Simulation summary

CH₃/η2-CuAl(001) (Al/Cu-terminated, b < c < a setting) (A = 1.23 nm²) was studied in r2SCAN+rVV10//rev-vdW-DF2 (remark: not checked against measurements; the surface itself rearranges; at best metastable in rev-vdW-DF2; may be far too high, as forms that rebuild the surface were set aside), where its mean energy of adsorption per adsorbed species at 10.6 nm⁻² (more negative = stronger binding, zero = unbound) equals -1.66 eV.